1. Al2GaAs3(100) surface (Pmn21, No. 31), 10.0 Å slab: TASK electron affinity (EA) 3.95 eV
2. CuAl2-type diiron boride: PBEsol net magnetic moment μ 1.12 Bohr magnetons per atom; vs observed: saturation moment per atom 1.27 μB (extrapolated to 0 K)
3. SrAg4 (I4/mmm), (100) surface, 4.3 Å film: HISS+SOC (remark: doubtful) theoretical direct band gap 0.415 eV
4. Zn5Zr2Sc(100) surface (I4/mmm, No. 139), 4.4 Å slab: HSE06 theoretical electronic band gap 0.00 eV
5. AlMo(100) surface (P4/nmm, No. 129), 9.6 Å slab: PBEsol E_vac − E_F 4.14 eV
6. SnGeSi5C (I-4, No. 82): PET-MAD-S 1.6 (machine-learned potential) bulk modulus 94 GPa
7. CoMo2B2, (100)-oriented film, ≈11 Å thick, Co → Fe substitution at the outermost Co sites: PBEsol theoretical electronic band gap 0.00 eV
8. Mo5S6Se4 (Cm, No. 8), neutral S self-interstitial, cell size N_atoms = 30: rev-vdW-DF2 theoretical largest energy gap near the Fermi level 0.710 eV, theoretical energy separation between the highest filled and lowest empty states 0.710 eV
9. GdCuIn (P-62m), (10-10) surface, 19.2 Å film: r2SCAN net magnetic moment μ 2.62 Bohr magnetons per atom
10. Cu3NiSr2Si2(11-20) surface (P3m1, No. 156), 10.2 Å slab: HSE03 (remark: doubtful: it includes the strain energy of another functional's geometry) surface energy γ 1.05 J m-2
11. Rh6BaSi4 (P-6m2, No. 187), Ge at the Si position (9-fold site), 1-in-12 replacement: HSE06 density of electronic states g(E) within roughly 0.4 eV on either side of the Fermi level 0.253 states/eV per atom
12. Sn4AuSb (C2/c, No. 15): r2SCAN density of electronic states g(E) within roughly 0.4 eV on either side of the Fermi level 0.453 states/eV per atom
13. Zn2Ru2CaB (P4/mmm, No. 123): PBEsol density of electronic states g(E) within roughly 0.4 eV on either side of the Fermi level 0.626 states/eV per atom
14. In8IrCu3 (Pm-3m, No. 221): PBEsol highest zone-center phonon frequency of the computed cell 178.2 1/cm
15. Al5V4 (I4/mmm, No. 139), Mn at the vanadium position, 1-in-12 replacement: r2SCAN (remark: doubtful: the cells may be in different spin or electronic states, so their differences needn't come from the stated change) substitutional energy -0.46 eV
16. LaCa2Se3 (P-3m1, No. 164), P at the Se position (next to 3 Ca and 3 La), 1-in-12 replacement: r2SCAN density of electronic states g(E) within roughly 0.4 eV on either side of the Fermi level 0.259 states/eV per atom